Calculated properties

Calculations on the product complex of the gas-phase protolysis Al(N(CH3)2)3 + HBr → Al(N(CH3)2)2Br + HN(CH3)2 (singlet) with ωB97X-D3(BJ) yield a r(H–N) for the bond made in the reaction of 1.02 Å and a MBO(H–N) for the bond formed during the reaction of 0.94.